Calculated properties

Calculations on SnTlAgF6 [P312] with PBEsol yield a G_VRH of 6.20 GPa, a Young's modulus (Voigt–Reuss–Hill average) of 17.14 GPa, a C11 of 45.15 GPa, a C12 of 36.27 GPa, a C13 of 17.57 GPa and a C33 of 20.42 GPa.

With HSE06, we obtain for TaCr5 [P6/mmm] a G_VRH of 52.77 GPa, a Young's modulus (Voigt–Reuss–Hill average) of 148.2 GPa, a Poisson's ratio (Hill) of 0.405, a polycrystalline longitudinal sound velocity of 5.889 km s⁻¹, a transverse sound velocity vt of the polycrystalline aggregate of 2.356 km s⁻¹ and an elastic-constant Debye temperature TD of 339.3 K.

With MACE-MPA-0 (machine-learned potential), we obtain for Ba3HfZrTiO9 [P3m1] a G_VRH of 91.37 GPa, a Young's modulus (Voigt–Reuss–Hill average) of 229.3 GPa, an ω_max(Γ) of the simulation cell of 753.2 cm⁻¹, a Poisson's ratio (Hill) of 0.255, a polycrystalline longitudinal sound velocity of 6.441 km s⁻¹ and a transverse sound velocity vt of the polycrystalline aggregate of 3.694 km s⁻¹.

With PET-OMat-S (machine-learned potential), we obtain for Pt2SiGe2 [Cm] a G_VRH of 26.75 GPa, a Young's modulus (Voigt–Reuss–Hill average) of 72.91 GPa, a Poisson's ratio (Hill) of 0.363, a polycrystalline longitudinal sound velocity of 3.548 km s⁻¹, a transverse sound velocity vt of the polycrystalline aggregate of 1.647 km s⁻¹ and an elastic-constant Debye temperature TD of 207.0 K.

With PBEsol, we obtain for AgInGeTe3S [P1] a G_VRH of 13.21 GPa, a Young's modulus (Voigt–Reuss–Hill average) of 33.92 GPa, an ω_max(Γ) of the simulation cell of 332.8 cm⁻¹, an energy relative to the composition-weighted average of AgInGeS4 and AgInGeTe4 in their I-4 forms of 10.90 meV per atom, a Poisson's ratio (Hill) of 0.284 and a polycrystalline longitudinal sound velocity of 2.810 km s⁻¹.

Calculations on HgCs2GeS4 [C2] with PBEsol yield a G_VRH of 7.75 GPa, a Young's modulus (Voigt–Reuss–Hill average) of 21.09 GPa, a Poisson's ratio (Hill) of 0.361, a polycrystalline longitudinal sound velocity of 2.772 km s⁻¹ and a transverse sound velocity vt of the polycrystalline aggregate of 1.294 km s⁻¹.

Calculations on MgAl2Te4 [I-4] with PET-OMat-S (machine-learned potential) yield a G_VRH of 15.70 GPa, a Young's modulus (Voigt–Reuss–Hill average) of 39.13 GPa, a C11 of 38.42 GPa, a C12 of 15.76 GPa, a C13 of 20.97 GPa and a C33 of 40.12 GPa.

Calculations on Sc3In3Sn2GeAl3 [P-1] with PET-OMat-S (machine-learned potential) yield a G_VRH of 24.33 GPa, a Young's modulus (Voigt–Reuss–Hill average) of 65.22 GPa, an ω_max(Γ) of the simulation cell of 239.9 cm⁻¹, an energy relative to the composition-weighted average of ScInSnAl and ScInGeAl in their Pmmm forms of 5.059 meV per atom, a Poisson's ratio (Hill) of 0.341 and a polycrystalline longitudinal sound velocity of 4.197 km s⁻¹.

With MACE-MPA-0+D3(BJ) (machine-learned potential), we obtain for Al2Cu2SeSTe2 [C2] a G_VRH of 21.50 GPa, a Young's modulus (Voigt–Reuss–Hill average) of 57.92 GPa, a Poisson's ratio (Hill) of 0.347, a polycrystalline longitudinal sound velocity of 4.334 km s⁻¹, a transverse sound velocity vt of the polycrystalline aggregate of 2.096 km s⁻¹ and an elastic-constant Debye temperature TD of 245.9 K.

With PET-OMAD-S (machine-learned potential), we obtain for CdK2Cl4 [C2/m] a G_VRH of 8.79 GPa, a Young's modulus (Voigt–Reuss–Hill average) of 22.35 GPa, an ω_max(Γ) of the simulation cell of 232.9 cm⁻¹, a Poisson's ratio (Hill) of 0.271, a polycrystalline longitudinal sound velocity of 3.078 km s⁻¹ and a transverse sound velocity vt of the polycrystalline aggregate of 1.724 km s⁻¹.

Calculations on Al2CO [P-4m2] with MACE-MPA-0 (machine-learned potential) yield a G_VRH of 92.72 GPa, a Young's modulus (Voigt–Reuss–Hill average) of 236.1 GPa, a C11 of 346.1 GPa, a C12 of 89.28 GPa, a C13 of 122.2 GPa and a C33 of 223.3 GPa.

With MACE-MPA-0 (machine-learned potential), we obtain for GaAlZn3CdNa2S8 [P1] a G_VRH of 19.38 GPa, a Young's modulus (Voigt–Reuss–Hill average) of 51.76 GPa, a Poisson's ratio (Hill) of 0.335, a polycrystalline longitudinal sound velocity of 4.914 km s⁻¹, a transverse sound velocity vt of the polycrystalline aggregate of 2.446 km s⁻¹ and an elastic-constant Debye temperature TD of 288.7 K.